Calculated properties

elementary step *Al(acac)(CH₃) → *Al(CH₃) + *acac on RuAl(110) (Al/Ru-terminated), acac: acetylacetonate / rev-vdW-DF2 (remark: this method puts whole depositions too far uphill) / reaction energy (each species adsorbed separately) 0.56 eV